Within PBEsol+SOC, MnPtSe4 (C2/m) (remark: not the ground state; doubtful: the moment doesn't fit the electron count, so bands are partly filled on this k-mesh) is found to have a largest spin moment on one atom of 3.106 μB and a largest orbital moment on one atom, in size of 0.028 μB.

Within optPBE-vdW, a MnAu3(0001) slab (#194) (9.4-Å-thick slab) (remark: not the ground state) is found to have a largest spin moment on one atom of 4.036 μB.

A neutral helium interstitial defect in KAgRuF6 (#149) (calculated in a cell of 27 atoms) was studied in r2SCAN+rVV10 (remark: doubtful: the cells may differ in a second way, such as a distortion that only some of them made, so their differences needn't come from the stated change), where its largest spin moment on one atom equals 1.320 μB.

Ag2FeSnSe4 (#31) was studied in DFT-r2SCAN, where its largest spin moment on one atom equals 3.392 μB.

PtNi3O6 (R3) was studied in DFT (LDA), where its largest spin moment on one atom equals 1.193 μB.

Within r2SCAN+rVV10, Sr3Cr2O8 (#5) is found to have a largest spin moment on one atom of 0.817 μB.

CaFeO2 (P4/mmm) was studied in HSEsol, where its largest spin moment on one atom equals 3.696 μB.

Within PBEsol+SOC, RbNiInCl6 (#149) is found to have a largest spin moment on one atom of 1.452 μB and a largest orbital moment on one atom, in size of 0.144 μB.

Within r2SCAN+D3(BJ), a sheet of VSn3SSe7 (Pm) (1 layer) is found to have a largest spin moment on one atom of 1.229 μB.

Within PBEsol+SOC, MgVO2 (I41/amd) is found to have a largest spin moment on one atom of 2.288 μB and a largest orbital moment on one atom, in size of 0.031 μB.

Within DFT-HSE06, an α-copper pyrovanadate(0 1 0) slab (5.1-Å-thick slab) (remark: not the ground state) is found to have a largest spin moment on one atom of 0.727 μB.

A (010)-oriented film of lead(IV) sulfide (~10 Å thick, outermost Pb replaced by Mn) was studied in N12-SX, where its largest spin moment on one atom equals 4.408 μB.